| Crystal | Space group | System | Theory | Remark | Result |
|---|---|---|---|---|---|
| tetragonal CsAuCl3 perovskite | I4/mmm, No. 139 | - | r2SCAN + SOC | The undoped crystal's own electrons and holes change the coefficient by 10 μV/K or more up to 10¹⁸ per cm³ at 600 K and up to 10¹⁹ at 900 K, and the second set's often at heavier doping and lower temperature too. Those values, of which some even have their sign reversed, hang on the gap, and on giving electrons and holes the same relaxation time. r2SCAN usually makes a gap too narrow. HSE06 gives these bands a gap of 0.94 eV | intrinsic Saa(300 K) -117 μV K⁻¹; intrinsic Saa(600 K) -76 μV K⁻¹; intrinsic Saa(900 K) -58 μV K⁻¹; Seebeck tensor component Scc at room temperature without doping 1053 μV K⁻¹; Seebeck tensor component Scc at 600 K without doping 627 μV K⁻¹; Seebeck tensor component Scc at 900 K without doping 473 μV K⁻¹ |
| dirubidium manganese tetrachloride | I4/mmm, No. 139 | - | r2SCAN+U+rVV10 | - | high-frequency edge of the phonon DOS 297 cm-1; highest Γ-point LO phonon wavenumber 294 cm-1; phonon band centre 122 cm-1; TD derived from the average phonon frequency 234 K; largest gap in the vibrational density of states (VDOS) 0 cm-1; energy of zero-point lattice vibrations 22.7 meV atom⁻¹ |
| Li2PdF6 | P42/mnm | - | DFT (r2SCAN) | - | optical permittivity ε_opt 2.79; ionic contribution to the dielectric constant 3.39; index of refraction 1.67; double refraction 0.077; electronic zero-frequency reflectivity R(0) 0.063; optical polarizability 8.55 Å³ per formula unit |
| lanthanum bismuth oxide La2Bi4O9 | C2, No. 5 | electrons in the conduction band | HSE06 + SOC | - | 600 K Seebeck coefficient when doped to 1e+18 carriers per cubic centimeter -687 μV K⁻¹; 600 K Seebeck coefficient when doped to 1e+19 carriers per cubic centimeter -488 μV K⁻¹; 600 K Seebeck coefficient when doped to 1e+20 carriers per cubic centimeter -290 μV K⁻¹; 600 K Seebeck coefficient when doped to 1e+21 carriers per cubic centimeter -104 μV K⁻¹ |
| AgZnPS4 | I-4, No. 82 | electrons in the conduction band | r2SCAN + SOC | - | 600 K Seebeck coefficient when doped to 1e+18 carriers per cubic centimeter -780 μV K⁻¹; 600 K Seebeck coefficient when doped to 1e+19 carriers per cubic centimeter -582 μV K⁻¹; 600 K Seebeck coefficient when doped to 1e+20 carriers per cubic centimeter -384 μV K⁻¹; 600 K Seebeck coefficient when doped to 1e+21 carriers per cubic centimeter -187 μV K⁻¹ |
| LaScGe2O7 | C2 | electrons | HSE06 + SOC | - | 900 K Seebeck coefficient when doped to 1e+18 carriers per cubic centimeter -544 μV K⁻¹; 900 K Seebeck coefficient when doped to 1e+19 carriers per cubic centimeter -347 μV K⁻¹; 900 K Seebeck coefficient when doped to 1e+20 carriers per cubic centimeter -164 μV K⁻¹ |
| Ag2MgSiS4 | I-4, No. 82 | temperature: 300 K | DFT (r2SCAN) | - | lattice thermal conductivity κL 0.70 W/m·K; κL (isotopically pure) 0.71 W/m·K; lattice thermal conductivity κL for 100 nm grains 0.63 W/m·K; thermal diffusivity of the lattice 0.42 mm²/s; CV 1.68 MJ/(m³ K); anharmonic linewidth/frequency (heat-capacity-weighted, %) 4.8 |
| BiMn3(BO3)4 | C2 | - | r2SCAN+U | - | cV(298 K) 0.521 J/g·K |
| potassium hexachloromanganate(IV) | Fm-3m, No. 225 | - | r2SCAN+U and HSE06 | - | ε(0) 7.2 |
| scandium chromium oxide Sc3CrO6 | R-3, No. 148 | - | r2SCAN+U | - | energy above the convex hull 0.0 meV atom⁻¹; ρ_calc 4.14 g/cm³ |
| α-germanium(II) sulfide | - | S 2p core level, reference: 2H-TaS2, in space group 194 | DFT (r2SCAN) | - | binding energy below the valence band edge 161.47 eV; XPS chemical shift 0.66 eV; initial-state contribution to the core-level shift 0.54 eV; screening contribution to ΔEB 0.12 eV |
| CdI2-type manganese diiodide | - | - | r2SCAN+U+rVV10 | - | Mn RMS displacement per axis at 0 K 0.055 angstrom; I RMS displacement per axis at 0 K 0.044 angstrom |
| nickel tantalum oxide NiTaO4 | I4_1md, No. 109 | - | r2SCAN+U and HSE06 | - | highest LO frequency of the IR-active modes 773 cm-1 |
| BaAlSiH | P3m1, No. 156 | - | DFT (r2SCAN) | - | high-frequency edge of the phonon DOS 1375 cm-1; highest Γ-point LO phonon wavenumber 1364 cm-1; phonon band centre 407 cm-1; TD derived from the average phonon frequency 782 K; largest gap in the vibrational density of states (VDOS) 454 cm-1; energy of zero-point lattice vibrations 75.8 meV atom⁻¹ |
| Sr2V3O9 | Cc | - | hybrid DFT (HSE06) | - | optical permittivity ε_opt 3.86; index of refraction 1.96; double refraction 0.043; electronic zero-frequency reflectivity R(0) 0.106; optical polarizability 21.6 Å³ per formula unit |
| magnesium indium tin selenide MgIn4SnSe8 | R3m, No. 160 | - | r2SCAN+rVV10 | - | averaged Mg self-IFC 77 N/m; averaged In self-IFC 95 N/m; averaged Sn self-IFC 91 N/m; averaged Se self-IFC 91 N/m |